According to r²SCAN+rVV10, CrMn2Br6 in C2/m has an average distance from the Br site to its 3 nearest neighbors of 2.685 Å.
According to r²SCAN+rVV10, Br1 Co1 Te1 in P21/m, #11 has an average distance from the Br site to its 3 nearest neighbors of 2.512 Å.